DFT results

YB6 (space group Pm-3m), partner: Ag(111), face: (1 1 1)
functional: r²SCAN
work of adhesion W_ad on Ag(111) (r2SCAN): 1.33 J/m^2
wetting ratio W_ad/2γ with Ag(111) (r²SCAN): 0.73
r²SCAN-calculated excess energy per unit area of the interface with Ag(111): 1.00 J/m^2